Calculated properties

We ran r²SCAN on the (101) surface plane of monoclinic strontium gallate (SrGa2O4) in #11 and found that its surface energy is 0.9 J/m². When orthorhombic Rb2Zn3S4(123) surface in #72 is calculated with r²SCAN, the surface energy is 0.3 J/m². We ran r²SCAN+rVV10 on orthorhombic Sr2SnSe4(100) surface in #40 and found that its surface energy is 0.5 J/m². We ran r²SCAN on 4H-silicon carbide(0001) surface (remark: may be polar) and found that its surface energy is 4.3 J/m². In experiments on SiC (phase not stated), the mean surface energy is 2.8 J/m² (ceramic). When tetragonal Cu3SbSe4(102) surface in #121 is calculated with r²SCAN+rVV10, the surface energy is 0.4 J/m². We ran r²SCAN+rVV10 on tetragonal Mg2SnGeP4(100) surface in #82 and found that its surface energy is 1.1 J/m². We ran r²SCAN on orthorhombic ordered W0.5Mo0.5C(001) surface in #25 and found that its surface energy is 3.5 J/m². We ran r²SCAN on orthorhombic Cu2Se3(111) surface in #43 and found that its surface energy is 0.1 J/m². We ran r²SCAN on the (10-13) surface of ZrFe3 in P63/mmc and found that its surface energy is 2.5 J/m². We ran r²SCAN on orthorhombic MgAg5(111) surface in #65 and found that its surface energy is 1.0 J/m². We ran r²SCAN on the (010) surface of CuInSeS in Cc and found that its surface energy is 0.5 J/m². When orthorhombic HfZrO(102) surface in #31 is calculated with r²SCAN, the surface energy is 2.0 J/m². We ran r²SCAN on tetragonal TiCuGa2(100) surface in #123 and found that its surface energy is 1.7 J/m². When monoclinic Zn3In2Te6(10-1) surface in #5 is calculated with r²SCAN+rVV10, the surface energy is 0.5 J/m². We ran r²SCAN on hexagonal Ta5N6(20-23) surface in #193 and found that its surface energy is 2.3 J/m². We ran r²SCAN on rhombohedral Li3ScO3(11-23) surface in #148 and found that its surface energy is 0.8 J/m². We ran r²SCAN on tetragonal MnCo2Al4(111) surface in #123 and found that its surface energy is 2.0 J/m². When tetragonal AgBe2GaS4(102) surface in #121 is calculated with r²SCAN, the surface energy is 0.5 J/m². We ran r²SCAN+rVV10 on wurtz-stannite AgCd2GaS4(010) surface and found that its surface energy is 0.5 J/m². We ran r²SCAN on the (100) surface of K3EuV2O8 in P21/m (remark: may be polar) and found that its surface energy is 0.6 J/m². We ran r²SCAN on monoclinic NaSb(101) surface in #14 and found that its surface energy is 0.2 J/m². We ran r²SCAN on tetragonal SrPd2Au4(101) surface in #139 and found that its surface energy is 1.0 J/m². We ran r²SCAN on the (001) surface of Ag2HgSiSe4 in I-42m and found that its surface energy is 0.2 J/m². When tetragonal Ta4GaSi(102) surface in #124 is calculated with r²SCAN, the surface energy is 2.8 J/m². We ran r²SCAN+U on the (111) surface of Y2FeCrO6 in P21/c and found that its surface energy is 1.5 J/m². We ran r²SCAN on rhombohedral Ca3PbSe4(01-18) surface in #166 and found that its surface energy is 0.4 J/m². When cubic La3MgO(211) surface in #221 is calculated with r²SCAN+rVV10, the surface energy is 1.1 J/m². We ran r²SCAN on tetragonal Ca5Ag3(103) surface in #140 and found that its surface energy is 0.6 J/m². When the (11-21) surface of DyAuIn in P-62m is calculated with r²SCAN, the surface energy is 1.1 J/m². When monoclinic CaLaCrMoO6(010) surface in #7 is calculated with r²SCAN, the surface energy is 1.4 J/m². We ran r²SCAN+rVV10 on orthorhombic AgMg2GaTe4(110) surface in #31 and found that its surface energy is 0.4 J/m². We ran r²SCAN on tetragonal Tb5AgTl4(110) surface in #123 and found that its surface energy is 0.9 J/m².